Calculated properties

Compound  Symmetry  Functional  Result
Al9Zn4Sc11  Cmmm, orthorhombic  DFT (r2SCAN)  density of states at the Fermi energy 0.50 per eV per atom
ZrSr2BaO5  Immm, orthorhombic  DFT (r2SCAN)  b-axis hole effective mass 1.1 m₀; hole effective mass along a 13 m₀; hole effective mass along c 17 m₀
NiMnSb2  P-3m1, trigonal  DFT (r2SCAN)  magnitude of the Ni quadrupole coupling constant 4.87 MHz; position of the highest-frequency peak in the nickel NQR spectrum 2.44 MHz; principal EFG component V_zz at the Sb site 8.93 ×10²¹ V/m²; electric field gradient asymmetry η at the antimony nucleus 0.00; magnitude of the Sb quadrupole coupling constant 117 MHz; position of the highest-frequency peak in the antimony NQR spectrum 35.2 MHz
YLaF6  P42/m, tetragonal  DFT (r2SCAN)  slope of E_g versus pressure 60.5 meV/GPa; theoretical dE_g/d ln V -3.18 eV; theoretical volume deformation potential of the minimum direct band gap -3.18 eV; incompressibility K 52.5 GPa
Zn4P6Se18  C2/m, monoclinic  r2SCAN+rVV10  volume per atom 26 Å³/atom
BaFe2P2O7F2  Pmmn, orthorhombic  r2SCAN+U  mean Bader charge on barium atoms 1.73 e; mean Bader charge on iron atoms 1.56 e; mean Bader charge on phosphorus atoms 3.88 e; mean Bader charge on oxygen atoms -1.56 e; mean Bader charge on fluorine atoms -0.84 e
Na2NiVF7  Imma  hybrid DFT (HSE06)  theoretical smallest valence-to-conduction band separation at the same k-point 3.64 eV
Ir3SnBa2O12  C2, monoclinic  hybrid DFT (HSE06)  theoretical band gap E_g 1.1 eV